DFT results

r2SCAN run on Cd1 Pb1 Sn2 Te4 (P2/m), -0.8% uniaxial strain along [001] finished: distance from tellurium to the furthest atom in its first coordination sphere = 3.226 angstrom, mean lateral strain ε_lat = 0.265 %
HSE06 run on Ca1 O8 Te1 Zr2 (Cmmm), +1.5% biaxial strain in the (001) plane finished: distance from tellurium to the furthest atom in its first coordination sphere = 1.978 angstrom, strain perpendicular to the (001) plane = -0.911 %
r2SCAN run on Cu2 Sn1 Te3 (Imm2) finished: distance from tellurium to the furthest atom in its first coordination sphere = 2.865 angstrom
rVV10 run on Se4 Sn2 Te2 Ti1 (C2/m), at 4.5 GPa finished: distance from tellurium to the furthest atom in its first coordination sphere = 2.915 angstrom, dilatation ΔV/V = -11.79 %
r2SCAN+D3(BJ) run on m-gallium telluride, +1.5% uniaxial strain along [010] finished: distance from tellurium to the furthest atom in its first coordination sphere = 2.689 angstrom, mean lateral strain ε_lat = -0.455 %
r2SCAN run on Ag3 Nb1 S2 Se1 Te1 (Cm), -1% biaxial strain in the (001) plane finished: distance from tellurium to the furthest atom in its first coordination sphere = 2.743 angstrom, strain perpendicular to the (001) plane = 0.460 %
r2SCAN run on Al1 K1 Se1 Te1 (I212121), +2.4% uniaxial strain along [010] finished: distance from tellurium to the furthest atom in its first coordination sphere = 2.634 angstrom, mean lateral strain ε_lat = -0.948 %
r2SCAN run on Ga1 In1 S1 Te2 (Cc), -1.5% biaxial strain in the (001) plane finished: distance from tellurium to the furthest atom in its first coordination sphere = 2.848 angstrom, strain perpendicular to the (001) plane = 0.490 %